## GaLuO3 (space group P63/mmc, no. 194)
r2SCAN results
high-frequency dielectric constant: 3.95
ε_ion: 16.3
refr. index: 1.99
optical birefringence: 0.019
sub-gap reflectivity R: 0.109
electronic polarizability α_e: 7.05 Å³ per formula unit

## CaO5V2 (space group Pmmn, no. 59)
r²SCAN+U results
average on-site harmonic force constant for calcium: 114 N/m
average on-site harmonic force constant for vanadium: 566 N/m
average on-site harmonic force constant for oxygen: 237 N/m

## B2 RhAl (space group Pm-3m)
r2SCAN results
average phonon frequency of the Rh atoms: 174 cm^-1
average phonon frequency of the Al atoms: 304 cm^-1

## Cu2InAlSe2S2 (space group C2)
r2SCAN results
remark: without LO-TO splitting
highest-frequency Γ mode without LO–TO splitting: 410 cm^-1